We ran r2SCAN+U+rVV10 on hexagonal MnO2 [#186] and found that its theoretical smallest direct band-gap energy Eg,dir is 2.30 eV. When MnO2 (pyrolusite, P42/mnm) is measured, the band gap is 0.25 eV.
When tetragonal VGa [#123] is calculated with r2SCAN, the unscreened plasma energy of the conduction electrons is 4.47 eV, the minimum unscreened ħω_p over polarizations is 4.14 eV, the ħω of the lowest plasmon is 16.04 eV, the solar absorptance of an opaque sample is 50 %, the fraction of daylight transmitted by a 10-nm-thick film is 20 % and the bandwidth of hyperbolic dispersion is 0.00 eV.
When orthorhombic BeB2C2 [#59] is calculated with r2SCAN, the B0 is 202 GPa.
When monoclinic Mg2Pd8Bi [#12] is calculated with r2SCAN, the magnitude of e²qQ/h at the Bi site is 215 MHz and the highest nuclear quadrupole resonance frequency of bismuth is 35.8 MHz.
When triclinic C26H24Cl2CoN8O10S2 [#2] is calculated with r2SCAN+rVV10, the minimum oxygen–hydrogen bond distance d_min is 0.98 angstrom, the minimum carbon–hydrogen bond distance d_min is 1.08 angstrom, the minimum carbon–nitrogen bond distance d_min is 1.31 angstrom, the minimum oxygen–chlorine bond distance d_min is 1.44 angstrom, the minimum carbon–sulfur bond distance d_min is 1.71 angstrom and the minimum cobalt–oxygen bond distance d_min is 2.09 angstrom.
When tetragonal Mg2RhAl4Ge2 [#139] is calculated with r2SCAN, the electron occupation of the 4p subshell per germanium atom is 3.7 and the centre of gravity of the occupied Ge 4p states with respect to the Fermi energy is -3.37 eV.
When triclinic K2AgNp2Se6 [#2] is calculated with r2SCAN+rVV10, the net spin moment is 0.00 μB per atom.
When monoclinic Rb3VO3Se [#11] is calculated with r2SCAN, the EFG Vzz (V) is 6.27 ×10²¹ V/m², the V quadrupolar asymmetry parameter ηQ is 0.07, the magnitude of e²qQ/h at the V site is 7.88 MHz, the highest nuclear quadrupole resonance frequency of vanadium is 1.69 MHz, the EFG Vzz (Se) is 11.3 ×10²¹ V/m² and the Se quadrupolar asymmetry parameter ηQ is 0.02.